{"compound": "Ba2LaNbO6", "space_group": "Fm-3m", "method": "HSE", "calculated bandgap [eV]": 4.53}